Computed values

When Hf3ZrS2Se6 [P3m1] is calculated with DD-RSH-CAM, the calculated widest DOS gap near the Fermi level EF is 1.130 eV and the calculated HOMO-LUMO gap is 1.130 eV.
When Pb3CdSe3Te [R3m] is calculated with HSE06, the calculated widest DOS gap near the Fermi level EF is 1.043 eV and the calculated HOMO-LUMO gap is 1.043 eV.
When a neutral Ge-on-Ga antisite in Sc2Ga2GeO8 [C2/m] (26-atom cell) is calculated with HSE06, the calculated widest DOS gap near the Fermi level EF is 3.808 eV and the calculated HOMO-LUMO gap is 0.000 eV.
When In4AlAsSb4 [P1] is calculated with HSE06, the calculated widest DOS gap near the Fermi level EF is 0.479 eV and the calculated HOMO-LUMO gap is 0.479 eV.
When ZrTi2H4 [Fd-3m] is calculated with B1WC (remark: doubtful), the calculated widest DOS gap near the Fermi level EF is 0.408 eV and the calculated HOMO-LUMO gap is 0.408 eV.
Experimentally, undoped BaMoO4 (scheelite, I41/a) has an optical gap of 4.47 eV (powder, ball-milled 30 min at 850 rpm, crystallite size 27 nm, UV-Vis absorption). When a Na_Ba center in scheelite-type BaMoO4 (1 in 4) is calculated with PBE0 (remark: doubtful: the run may have ended in a false, metastable or unconverged electronic or spin state), the calculated widest DOS gap near the Fermi level EF is 5.058 eV, the calculated HOMO-LUMO gap is 0.000 eV and the highest spin moment of any atom is 0.172 Bohr magnetons.
We ran DD-r2SCANH on a neutral In-on-Se antisite (3-fold site) in YInSe2 [R3m] (28-atom cell) (remark: doubtful: a label or description may not fit the structure that was computed) and found that its calculated widest DOS gap near the Fermi level EF is 0.644 eV.
We ran r2SCAN0 on a N_O center in Rb2PuO2Cl4 [C2/m] (12.5% N) (remark: doubtful) and found that its calculated widest DOS gap near the Fermi level EF is 3.214 eV and its calculated HOMO-LUMO gap is 3.214 eV.
We ran GW (G₀W₀@r2SCAN) on CuBO2 [I-42d] and found that its calculated widest DOS gap near the Fermi level EF is 2.490 eV and its calculated HOMO-LUMO gap is 2.490 eV.
We ran HISS on a Tl_In center in BiInO3 [Pnma] (12.5% Tl) and found that its calculated widest DOS gap near the Fermi level EF is 3.889 eV and its calculated HOMO-LUMO gap is 3.889 eV.
When a N_O center in VOF [Pnma] (1 in 8) is calculated with HSE06, the calculated widest DOS gap near the Fermi level EF is 2.612 eV, the calculated HOMO-LUMO gap is 2.612 eV, the total spin magnetic moment of the cell is 15 Bohr magnetons and the highest spin moment of any atom is 1.698 Bohr magnetons.
When a neutral V_O center (site 2 of 8) in Cd3Ga2HfO8 [Cm] (28-atom cell) is calculated with GW (G₀W₀@r2SCAN) (remark: doubtful), the calculated widest DOS gap near the Fermi level EF is 1.177 eV.
When a neutral V_Ca center in monazite-type CaSeO4 [P2_1/c] (24-atom cell) is calculated with mTASK, the calculated widest DOS gap near the Fermi level EF is 4.144 eV and the calculated HOMO-LUMO gap is 0.000 eV.
We ran GGA-PBEsol on Rb3RhH6 [Fm-3m] and found that its calculated widest DOS gap near the Fermi level EF is 2.975 eV and its calculated HOMO-LUMO gap is 2.975 eV.
We ran HSE06 on a Pb_Ag center in stannite Ag2CdGeSe4 [I-42m] (1 in 10) and found that its calculated widest DOS gap near the Fermi level EF is 1.016 eV and its calculated HOMO-LUMO gap is 0.000 eV.
We ran HSE06 on a Se_Cl center (site 4 of 4) in KMo2O2Cl7 [C2/c] (1 in 14) and found that its calculated widest DOS gap near the Fermi level EF is 2.445 eV, its calculated HOMO-LUMO gap is 2.445 eV, its total spin magnetic moment of the cell is 3 Bohr magnetons and its highest spin moment of any atom is 0.466 Bohr magnetons.